Crystal	Space group	Method	Remark	Highest Γ-point phonon frequency [1/cm]
Sn$_3$As$_4$	P$\bar{4}$3m, no. 215	DFT (r2SCAN)	without LO-TO splitting	224